Task: estimate the LC-ωPBE-D3(BJ)/SMD//B3LYP-D4 result for the cleavage of the Ga–O bond of [Ga(OH)$_3$-OSi(OH)$_3$]⁻ (a cluster model for gallium silicate) by HF$_2$⁻ in water (3 further explicit waters, etchant at 1 mol/L, a path on which the metal first binds the new group) (remark: this method missed its lab check; continuum solvation is poor at so high a charge; includes the metal's uptake of water; the metal may hold too few waters; forms with a further bridge, which can be much lower, were left out).
Answer: Gibbs free energy change from the separated reactants to the product complex at 25 °C 9.5 kJ/mol

Q: What does rev-vdW-DF2 give for the reaction Al(CH3CH(CH2)CH3)2* + Ni(tmeda)Cl2* → Al(CH3CH(CH2)CH3)2Cl* + Ni(tmeda)Cl* on Al-terminated NiAl(100) (tmeda: tetramethylethylenediamine) (remark: the saddle has no imaginary mode on a rigid slab; the barrier may be far too high, as the path may not begin at the reactant's lowest pose)?
A: The Ni–Cl distance in the transition state, breaking bond is 3.75 Å, the r(Al···Cl) of the newly forming bond in the transition structure is 3.60 Å and the zero-point energy correction to the forward activation energy is -0.04 eV.

Q: What does HSE06+D3(BJ) give for an O vacancy near the interface of amorphous SiO2 on monolayer MoS2 (6.5 Å into the amorphous SiO2 from interface 2, at a site bonded to 2 Si) (remark: one site in one model; one charge is only metastable; includes a wider rearrangement of the stack; this method missed its lab check; includes rebonding)?
A: The ΔQ = (Σ m$_i$ ΔR_i²)^½ between charge states +2 and 0 is 18.7 amu^½ Å.

Task: estimate the transition-state theory on r²SCAN+rVV10 result for the ligand transfer F* + SOCl2 → Cl* + SOFCl, which hands Cl to a top Hf atom (originally bonded to 6 F) on non-crystalline HfF$_4$ (1.39 nm² cell) (remark: this method missed its lab check on barriers; a lower path may exist; one site of one small amorphous model; the barrier may be largely the molecule's release from another site; the products lie above the transition state).
Answer: log10 of the reaction rate per free site (s⁻¹) from the gas at 1 Torr and 150 °C 1.6, log10 of the reaction rate per free site (s⁻¹) from the gas at 1 Torr and 250 °C 1.3, log10 of the reaction rate per free site (s⁻¹) from the gas at 1 Torr and 350 °C 1.1, log10(k/s⁻¹) from the adsorbed state at 150 °C 3.6, log10(k/s⁻¹) from the adsorbed state at 250 °C 5.3 and log10(k/s⁻¹) from the adsorbed state at 350 °C 6.5

Task: estimate the LAK on r²SCAN geometries result for an O atom (neighbours Zn at 1.94 Å (which has 4 O), Zn at 1.98 Å (4 O), In at 2.04 Å (5 O); 3.44 Å from the defect) at interstitial H (charge -1; as H on metal; nearest metals Zn at 1.7 Å, In at 1.9 Å, Zn at 2.8 Å, Zn at 3.0 Å and Zn at 3.4 Å) in amorphous In-Zn oxide (In:Zn = 2:1) (remark: such values missed their lab check; a learned potential made the glass; usually not the lowest form at this charge; includes a lasting rearrangement of the glass).
Answer: electric quadrupole coupling constant C_Q of the O-17 nucleus 4.38 MHz and asymmetry η$_Q$ of the quadrupole coupling tensor 0.78

Task: estimate the r2SCAN result for (100) cleavage through a layer of substitutional Ga on Cu sites in Cu (copper) in Fm$\bar{3}$m (3.92 Ga per nm² or 1 per 4 primitive cells of the plane, neutral cell, cut between atomic planes 1.79 Å apart) (remark: this method missed its lab check).
Answer: change in relaxed ideal work of fracture per Ga atom (energy at the new surface minus that in the bulk, negative if embrittling) -0.45 eV and relative shift of the relaxed separation work from the pure-crystal value -8.1 %

Q: What does RPBE//rev-vdW-DF2 give for the reaction chd* → cyclo[CH2CHCHCHCHCH]* + H* on Ru(0001) precovered with 1.9 (MeCp) per nm² (1.59 nm² cell, chd: 1,3-cyclohexadiene)?
A: The activation barrier relative to the adsorbed reactant is 0.25 eV.

Q: What does ωB97M-V/SMD//B3LYP-D4 give for the fifth intermediate in the aqueous cleavage of the Si-O bond of Si(OSiH3)F2-OSiH3 (a cluster model of SiO2) by OH⁻ (6 further explicit waters, etchant at 1 mol/L, associative path; at this point: adduct)?
A: The Wiberg index of the scissile Si–O bond to the leaving group is 0.37, the IAO charge on the central Si atom is 1.89 e and the intrinsic atomic orbital (IAO) charge of the departing oxygen is -0.84 e.

Q: What does rev-vdW-DF2//r²SCAN+rVV10 give for the reaction GaCl(g) → GaCl* (adsorption of a growth species) on clean InAs(110) surface (1.57 nm² cell) (remark: not checked against measurements)?
A: The adsorption energy E$_{ad}$ (more negative means stronger binding) is -1.12 eV.

Task: estimate the PBEsol result for one Al adatom on a single-layer h-BN sheet (remark: the same calculation in r2SCAN+rVV10 missed its lab check on barriers).
Answer: adatom migration barrier for hopping in the most favourable direction 0.053 eV

Task: estimate the r²SCAN+rVV10 result for a free-standing (001) film of 6 cation layers cut from α-PbO2-type (Pbcn) GeO2 (indexed on a 4.3 × 5.3 × 4.8 Å cell, 2×1 cell, with 5 H2O taken up on each face per 46 Å² cell) (remark: not checked against measurements).
Answer: excess energy over bulk rutile (space group P42/mnm) and isolated H$_2$O at 0 K -67.8 meV per cation and parent-crystal energy referenced to the bulk P42/mnm rutile phase 99.7 meV per cation

Q: What does rev-vdW-DF2 give for the band of the Si-O stretch of OH bonded to Si (the lower in wavenumber of 2 such; one mode per cell) at the reacting site before the step O-H* + O-SiCl3* → (O)2SiCl2* + HCl (earlier: SiCl4 binds at O-H and loses Cl as HCl) on amorphous SiO$_2$ with 4.1 OH/nm² (1.5 nm² cell) (remark: one small patch, and a learned potential made the glass)?
A: The mean internuclear distance r of the bonds taking part in the stretch is 1.642 Å.

Q: What does a mean-field microkinetic model on r²SCAN+rVV10//rev-vdW-DF2 (worse than guessing on published processes) give for thermal ALD of MoSi2 on Mo/Si-terminated tetragonal MoSi2(110) from Mo(N(CH3)2)4, then SiH2I2 (doses: 10 Pa for 2 s then 100 Pa for 10 s, with 5 s purges) (remark: this model missed its lab check; growth from the precursor alone may be false; the model has no sink for the precursor's carbon, so any that stays limits growth; some by-products' volatility is assumed; saturation is unsure, as dense layers rebuild the surface; unlimited, CVD-like growth from an endless supply of gas, with solid C favoured; the precursor alone deposits more if its residues can form a compound; not yet steady)?
A: The net Mo loading per cycle at T = 300 °C is 0.27 atoms/nm² and the net Si loading per cycle at T = 300 °C is 0.53 atoms/nm².

Task: estimate the HSE06 result for interstitial W in B-Nb2O5 in C2/c (with the pure elements as reservoirs) (remark: a lower state may be missing; the guest may have taken a host atom's site; a hybrid suits this metal reservoir poorly; not checked against measurements).
Answer: formation energy at the VBM for charge state +5 -14.67 eV and formation energy at the VBM for charge state +4 -11.84 eV

Task: estimate the HSE06 result for the B–Al complex (B$_{\mathrm{Si}}$–Al$_{\mathrm{Si}}$) in hafnon (hafnium silicate) (in its lowest form at each charge) (remark: the supercell may bias an open shell's anisotropy; not checked against measurements).
Answer: (0/-1) charge transition level above the VBM at -1.5% hydrostatic volume change 1.250 eV, (0/-1) charge transition level above the VBM at +1.5% hydrostatic volume change 1.432 eV, (0/-1) charge transition level above the VBM at -2% biaxial strain in the (001) plane 1.314 eV, (0/-1) charge transition level above the VBM at +2% biaxial strain in the (001) plane 1.403 eV, (0/-1) charge transition level above the VBM at -1% strain under uniaxial stress along [100], most favorable defect orientation 1.358 eV and (0/-1) charge transition level above the VBM at +1% strain under uniaxial stress along [100], most favorable defect orientation 1.391 eV

Task: estimate the HSE06 ΔSCF on r²SCAN geometries result for a Zn atom (with a share of the trapped electrons; neighbours O at 1.94, 2.10 and 2.14 Å; nearest metal Zn at 2.42 Å; 1.59 Å from the defect) at an O vacancy (charge 0; the missing O was bonded to 1 Ga and 2 Zn; nearest metals Zn at 1.6 Å, Zn at 1.6 Å, Ga at 2.4 Å, Zn at 2.7 Å and Zn at 2.8 Å) in amorphous GaZnO_x (Ga/Zn = 1/5) (remark: not checked against measurements; a learned potential made the glass).
Answer: Zn 2p core-level binding energy shift relative to the Zn average in the defect-free film -0.41 eV